Computed values

PBEsol run on LaPo [Fm-3m] finished: bulk modulus = 55 GPa
MACE-MPA-0 (machine-learned potential) run on RhFeReGe [No. 216] finished: volume = 13.9 Å³/atom
PET-OMAD-S (machine-learned potential) run on Ca4ZnCu5Sn2 [Amm2] finished: bulk modulus = 64 GPa
PBEsol run on half-Heusler CuMgSb [No. 216], under biaxial strain of +1.5% in the (001) plane (remark: without LO-TO splitting) finished: top optical phonon = 223 cm-1